DFT results

| Formula | Space group | System | Method | Remark | Be–As separation averaged over 4 neighbours of the defect's beryllium atom (64-site supercell, single-k-point sampling) [Å] |
|---|---|---|---|---|---|
| zinc-blende GaAs | F-43m | Be on Ga's site next to a vacancy of Ga, charge -1, Cs symmetry | PBEsol at r²SCAN's lattice | the ground state's spin is unsure | 2.303 |